Computed values

| Compound | Symmetry | Method | Remark | Lattice thermal conductivity across the c axis at 300 K [W/(m K)] |
|---|---|---|---|---|
| HgCuAgGeSe4 | I-4 | DFT (PBEsol) | doubtful | 1.033 |
| Li2Cs2SSe | P4mm | DFT (PBEsol) | doubtful | 1.628 |
| B2PSb | R3m | DFT (PBEsol) | doubtful: two programs disagree under PBEsol | 168.4 |